NbMnRuGa (F-43m) (-4.5% biaxial strain parallel to (001)) was studied in PBEsol+DMFT, where its largest screened d-shell local moment in the paramagnetic phase equals 1.183 μ_B, its maximum equal-time d-shell moment equals 2.225 μ_B and its quasiparticle mass enhancement 1/Z equals 1.974.

TiMoCo3Pt3 (P-4m2) (-2.25% biaxial strain in the (001) plane) was studied in PBEsol+DMFT, where its largest screened d-shell local moment in the paramagnetic phase equals 0.826 μ_B, its maximum equal-time d-shell moment equals 1.778 μ_B and its quasiparticle mass enhancement 1/Z equals 1.795.

Within PBEsol+DMFT, Ni2Mn (P-3m1) (remark: not the ground state) is found to have a largest screened d-shell local moment in the paramagnetic phase of 3.194 μ_B and a maximum equal-time d-shell moment of 3.433 μ_B.

Within PBEsol+DMFT, VReFe4 (F-43m) (+1% biaxial strain in the (001) plane) is found to have a largest screened d-shell local moment in the paramagnetic phase of 0.659 μ_B, a maximum equal-time d-shell moment of 1.904 μ_B and a quasiparticle mass enhancement 1/Z of 1.759.

Within PBEsol+DMFT, NbSnS3Se (Pm) is found to have a largest screened d-shell local moment in the paramagnetic phase of 0.222 μ_B, a maximum equal-time d-shell moment of 1.676 μ_B and a quasiparticle mass enhancement 1/Z of 1.120.

Within PBEsol+DMFT, HfNb6P4 (P-6m2) is found to have a largest screened d-shell local moment in the paramagnetic phase of 0.128 μ_B, a maximum equal-time d-shell moment of 1.725 μ_B and a quasiparticle mass enhancement 1/Z of 1.093.

MnCo2Ga3 (P4/mmm) (in the unit cell of MnCo2Al3) was studied in PBEsol+DMFT, where its largest screened d-shell local moment in the paramagnetic phase equals 2.100 μ_B and its maximum equal-time d-shell moment equals 2.687 μ_B.

Zr4NiGaN2 (P-6m2) (-1.5% biaxial strain in the (0001) plane) was studied in PBEsol+DMFT, where its largest screened d-shell local moment in the paramagnetic phase equals 0.085 μ_B, its maximum equal-time d-shell moment equals 1.034 μ_B and its quasiparticle mass enhancement 1/Z equals 1.064.

Within PBEsol+DMFT, La4NiPdN4 (Cmmm) (+3.6% biaxial strain in the (001) plane, other dimensions held) is found to have a largest screened d-shell local moment in the paramagnetic phase of 0.014 μ_B, a maximum equal-time d-shell moment of 0.754 μ_B and a quasiparticle mass enhancement 1/Z of 1.005.

V3Si2C2N3 (R3m) was studied in PBEsol+DMFT, where its largest screened d-shell local moment in the paramagnetic phase equals 1.564 μ_B, its maximum equal-time d-shell moment equals 2.262 μ_B and its quasiparticle mass enhancement 1/Z equals 2.785.

BaMg2LaNi (P4/mmm) was studied in PBEsol+DMFT, where its largest screened d-shell local moment in the paramagnetic phase equals 0.000 μ_B, its maximum equal-time d-shell moment equals 0.913 μ_B and its quasiparticle mass enhancement 1/Z equals 1.022.

Within PBEsol+DMFT, Hf2PdSb3 (P-4m2) is found to have a largest screened d-shell local moment in the paramagnetic phase of 0.021 μ_B, a maximum equal-time d-shell moment of 0.758 μ_B and a quasiparticle mass enhancement 1/Z of 1.007.

Ir12Co2Ru (I4/m) was studied in PBEsol+DMFT, where its largest screened d-shell local moment in the paramagnetic phase equals 0.547 μ_B, its maximum equal-time d-shell moment equals 1.582 μ_B and its quasiparticle mass enhancement 1/Z equals 1.255.

Within PBEsol+DMFT, GdNiP2 (P4/nmm) is found to have a largest screened d-shell local moment in the paramagnetic phase of 0.105 μ_B, a maximum equal-time d-shell moment of 1.002 μ_B and a quasiparticle mass enhancement 1/Z of 1.193.

MnFe3Ni8 (Fmmm) (+3% shear strain between [001] and [010]) was studied in PBEsol+DMFT, where its largest screened d-shell local moment in the paramagnetic phase equals 3.153 μ_B and its maximum equal-time d-shell moment equals 3.408 μ_B.

Within PBEsol+DMFT, Ti4N3SO (Cm) is found to have a largest screened d-shell local moment in the paramagnetic phase of 0.119 μ_B, a maximum equal-time d-shell moment of 1.442 μ_B and a quasiparticle mass enhancement 1/Z of 1.183.